Task: estimate the GW (G0W0@PBE) result for GeTiO<sub>4</sub> [F-43m, No. 216].
Answer: theoretical smallest direct gap 6.981 eV

Task: estimate the revPBE+D3(BJ) result for ordered SnS<sub>1.5</sub>Se<sub>0.5</sub> [P3m1, No. 156].
Answer: theoretical smallest direct gap 1.091 eV

Task: estimate the PBE0@PBE result for Li2TaNbO6 [R3].
Answer: theoretical smallest direct gap 6.161 eV

Q: What does r2SCAN meta-GGA give for a sheet of HfS3 (on the lattice of TiS3)?
A: The theoretical smallest direct gap is 0.720 eV.

Task: estimate the PBE0@PBE result for PbMg<sub>3</sub>F<sub>8</sub> [Pm-3m, No. 221].
Answer: theoretical smallest direct gap 7.083 eV

Q: What does HSE06 hybrid DFT give for dicalcium iron hexahydride (Ca<sub>2</sub>FeH<sub>6</sub>) [Fm-3m, No. 225] (on the lattice of Ca2OsH6)?
A: The theoretical smallest direct gap is 3.836 eV.

Task: estimate the GGA-PBE result for ordered AuGaSe<sub>0.5</sub>Te<sub>1.5</sub> [Fmm2, No. 42] (remark: doubtful: the gap is so narrow that the bands may be crossed or inverted).
Answer: theoretical smallest direct gap 0.219 eV

Q: What does HSE06@PBE give for ordered Zn<sub>0.5</sub>Cd<sub>0.5</sub>In<sub>2</sub>Se<sub>4</sub> [C2, No. 5] (+1% uniaxial strain along [001], other dimensions held)?
A: The theoretical smallest direct gap is 1.738 eV.

Q: What does HSEsol give for Sr2ZrTiO6 [Amm2]?
A: The theoretical smallest direct gap is 4.723 eV.

Task: estimate the PBE0 result for Cu<sub>2</sub>Li<sub>2</sub>TeO<sub>6</sub> [C2/m, No. 12].
Answer: theoretical smallest direct gap 4.810 eV and largest spin moment on one atom 0.733 μB

Q: What does GGA-PBEsol give for ordered Sc<sub>0.8</sub>In<sub>0.2</sub>N [Immm, No. 71] (+1.5% biaxial strain in the (100) plane, other dimensions held)?
A: The theoretical smallest direct gap is 0.760 eV.

Q: What does GGA-PBE give for Al<sub>2</sub>GaSb<sub>3</sub> [P3m1, No. 156] (+1.2% uniaxial strain along [0001])?
A: The theoretical smallest direct gap is 0.343 eV.

Q: What does AM05 give for CaH12O6Cl2 [P321]?
A: The theoretical smallest direct gap is 5.245 eV.

Task: estimate the GGA-PBEsol result for Ga<sub>3</sub>ScO<sub>6</sub> [Cm, No. 8] (+2.4% biaxial strain in the (001) plane).
Answer: theoretical smallest direct gap 2.664 eV

Q: What does PBE+D3(BJ) give for a nanosheet of Ge<sub>2</sub>CO<sub>2</sub>?
A: The theoretical smallest direct gap is 1.744 eV.

Task: estimate the rev-vdW-DF2 result for ordered Cd<sub>0.4</sub>Zn<sub>0.6</sub>Se<sub>0.2</sub>Te<sub>0.8</sub> [R3m, No. 160] (at 1 GPa).
Answer: theoretical smallest direct gap 0.386 eV